compound & system & functional & remark & reactant-complex free energy at 25 °C, referenced to the free reactants [kJ/mol] & Gibbs free energy change at 25 °C from the separated reactants to transition state 1 (Ga-O bond-forming step) [kJ/mol] & free energy of intermediate 1 (bond not yet cleaved, new ligand other than water bound to the metal) at 25 °C with respect to the separated reactants [kJ/mol] & free energy of the hydrogen-transfer transition state TS2 with respect to the isolated reactants at 25 °C [kJ/mol] & ΔG of the second intermediate vs. separated reactants (bond intact, new ligand other than H2O on the metal, 25 °C) [kJ/mol] & ΔG(separated reactants → TS3) at 25 °C with 2 H transfers in TS3 [kJ/mol] \\
\hline
aqueous-phase Ga–O bond scission in the Ga$_{2}$O$_{3}$ cluster model Ga(OH)$_{2}$(H$_{2}$O)-OGa(OH)$_{2}$(H$_{2}$O) by HO$_{2}$⁻ without O–O cleavage in the anion & explicit solvation by 3 further H2O, 1 mol dm⁻³ etchant, mechanism in which the metal first coordinates the new ligand & ωB97M-V/C-PCM//B3LYP-D4 & this method missed its lab check; includes the metal's uptake of water; the metal may hold too few waters; forms with a further bridge, which can be much lower, were left out & -73.7 & -32.3 & -39.1 & -39.8 & -48.2 & -35.5 \\